Ba6RhAu (C2/m) | r²SCAN+rVV10 (remark: metallic, and in good metals electrons carry most of the heat) | B/G 1.64 | longitudinal acoustic velocity 2.18 km s⁻¹ | transverse elastic wave velocity v_t 1.26 km s⁻¹ | average speed of sound 1.40 km s⁻¹ | Debye temperature T_D 113 K | lower limit of lattice thermal conductivity 0.19 W/m·K
Li3ErSb2 (P-3m1) | HSE06 (remark: 4f levels left out) | calculated minimum vertical gap between the valence and conduction bands 1.40 eV